compound, space group, case, functional, remark, result
ordered Cs0.5K1.5AuAs, Pm, -, DFT-r2SCAN, -, lattice parameter a 6.234 Å; cell parameter along the b axis 6.420 Å; lattice constant c 6.630 Å; density 5.202 g/cc; mean nearest-neighbor separation 2.983 Å; β (conventional cell) 107.2 degrees
Mn2CoAl intermetallic, F-43m, +4.5% [110]/[001] shear strain, optB86b-vdW, "doubtful: the run may have ended in a false, metastable or unconverged electronic or spin state", largest on-site spin moment 2.881 μ_B
barium carbonate, R3m, +1% biaxial (0001) strain at constant perpendicular cell length, rev-vdW-DF2, -, E(ε) − E(0) 1.001 meV per atom; mean in-plane stress (negative in compression) 1.633 GPa
AgIn3As2S2, P-4m2, at 1.5 GPa, optPBE-vdW, -, calculated band gap 0.00 eV
Ga6PAs5, C222, -, HLE17, -, directionally averaged hole effective mass (harmonic mean) 0.119 m0
Ba2FeH6, Fm-3m, -, MS-B86bl, doubtful, directionally averaged hole effective mass (harmonic mean) 7.739 m0
Nb5Hf intermetallic, C2/m, -1.5% axial strain in the [100] direction, HSE12s+SOC, -, calculated band gap 0.00 eV
Ir3PtGa4 intermetallic, P4/mmm, -, DFT (LDA), -, density of states N(E) averaged over approximately EF ± 0.2 eV 0.247 states/eV per atom
TiRhPtIn intermetallic, I-4m2, fixed ScRhPtIn cell, DFT-HSE06, -, density of states N(E) averaged over approximately EF ± 0.2 eV 0.298 states/eV per atom; mean carrier speed at the Fermi energy 3.668 10⁵ m/s
ordered PbHf0.5Zr0.5O3, P1, -, PET-OMat-S (machine-learned potential), -, lowest zone-center optical phonon frequency (negative if imaginary) 21.60 cm-1
BaWP3, C2/m, -, DFT-r2SCAN, -, atomic volume 25.7 A^3/atom
Co4CuAgAl2 intermetallic, Cmmm, +4.5% biaxial (001) strain at constant perpendicular cell length, PBEsol+DMFT, -, maximum PM-phase persistent d-shell moment 1.150 μ_B; largest unscreened (instantaneous) d-shell local moment 1.674 μ_B; quasiparticle mass enhancement 4.060